DFT results

At the r2SCAN+rVV10 level, ZrO2 (polar orthorhombic Pca2₁) doped with Pb on 9.38% of the cation sublattice and charge-balanced by vacancies on 4.69% of O sites (stress-free, one quasi-random Zr29Pb3O61 cell) shows a mean Z* of Pb of 3.39 e, a mean Z* of Zr of 5.37 e and a mean Z* of O of -2.72 e.
At the r2SCAN+rVV10 level, tetragonal (P42/nmc) HfO2 with Pb on 6.25% of the cation sites and compensating vacancies on 3.12% of the O sites (stress-free, one quasi-random Hf30Pb2O62 cell) (remark: the tetragonal cell is distorted, and is tetragonal only on average) shows a mean Z* of Pb of 3.41 e, a mean Z* of Hf of 5.22 e and a mean Z* of O of -2.64 e.
At the r2SCAN+rVV10 level, t-ZrO2:Pb (P42/nmc) with 6.25% Pb on the cation sublattice and 3.12% charge-compensating V_O on the O sublattice (stress-free, one quasi-random Zr30Pb2O62 cell) shows a mean Z* of Pb of 3.37 e, a mean Z* of Zr of 5.45 e and a mean Z* of O of -2.75 e.
According to r2SCAN+rVV10, t-Hf0.5Zr0.5O2:Pb (P42/nmc) with 6.25% Pb on the cation sublattice and 3.12% charge-compensating V_O on the O sublattice (stress-free, one quasi-random Hf15Zr15Pb2O62 cell) (remark: the tetragonal cell is distorted, and is tetragonal only on average) has a mean Z* of Pb of 3.40 e, a mean Z* of Hf of 5.26 e, a mean Z* of Zr of 5.35 e and a mean Z* of O of -2.68 e.